First-principles data

compound; system; theory; remark; mean anion–cation relative displacement [Å]; effective charge per anion over the polarization reversal path [e]
GaN (wurtzite), Zn content 8.33% and Zr content 8.33% of cation sites; stress-free, one quasi-random Ga40Zn4Zr4N48 cell, uniform polarization reversal through the layered hexagonal structure; r2SCAN+rVV10; -; 1.240; -2.98
ZrO2 (polar orthorhombic Pca2₁) doped with Y on 6.25% of the cation sublattice and charge-balanced by vacancies on 1.56% of O sites; (111) film at +1% biaxial strain, one quasi-random Zr30Y2O63 cell, uniform polarization reversal with the polar and spacer layers swapping roles; r2SCAN+rVV10; -; 0.500; -1.97
polar Pca2₁ phase of HfO2 with 6.25 cat.% Si; (111) film at 0% biaxial strain, one quasi-random Hf30Si2O64 cell, uniform polarization reversal through the tetragonal structure; r2SCAN+rVV10; the tetragonal structure is distorted; 0.446; -1.91
polar Pca2₁ phase of ZrO2 with 6.25 cat.% Ti; (001) film at +3% biaxial strain, one quasi-random Zr30Ti2O64 cell, uniform polarization reversal with oxygen crossing the cation planes, through Pbcm; r2SCAN+rVV10; -; 0.830; -2.09
HfO2:(La,W) in the polar Pca2₁ phase, on 6.25% and 3.12% of cation sites respectively; stress-free, one quasi-random Hf29La2WO64 cell, uniform polarization reversal with oxygen crossing the cation planes, through Pbcm; r2SCAN+rVV10; -; 0.706; -2.04
ZrO2:(Gd,Ta) in the polar Pca2₁ phase, on 6.25% and 6.25% of cation sites respectively; stress-free, one quasi-random Zr28Gd2Ta2O64 cell, uniform polarization reversal with oxygen crossing the cation planes, through Pbcm; r2SCAN+rVV10; -; 0.701; -2.02
polar orthorhombic (Pca21) Hf0.5Zr0.5O2 with Nb on 6.25% of the cation sites and N on 3.12% of the anion sites; stress-free, one quasi-random Hf15Zr15Nb2O62N2 cell, uniform polarization reversal with the polar and spacer layers swapping roles; r2SCAN+rVV10; -; 0.573; -1.99
HfO2 (polar orthorhombic Pca2₁) doped with Ba on 3.12% of the cation sublattice and charge-balanced by vacancies on 1.56% of O sites; (111) film at -1% biaxial strain, one quasi-random Hf31BaO63 cell, uniform polarization reversal with oxygen crossing the cation planes, through Pbcm; r2SCAN+rVV10; -; 0.648; -2.05